| Crystal | Symmetry | Method | Rigidity modulus [GPa] | Young's modulus [GPa] |
|---|---|---|---|---|
| NaPrSnSe3 | C2 | r²SCAN+rVV10 | 25 | 63 |
| LiThRh₂ | P4/mmm | DFT-PBEsol | 56 | 146 |